formula & space group & case & theory & result \\
\hline
Sr₂CuFeO₅ & Pmmm, no. 47 & - & r²SCAN+U & volumetric mass density 5.53 g/cm^3; decomposition energy ΔEd (compound minus competing phases) 19 meV atom⁻¹; density of states at the Fermi energy 0.10 per eV per atom \\
GeO₂ in the SSZ-35 (STF) framework at 8 bar and 395 K & - & SF₆ as the sole adsorbate & VASP (PBE-TS) & heat of adsorption 50.1 kJ/mol; barrier to diffusion through the crystal 11.5 RT \\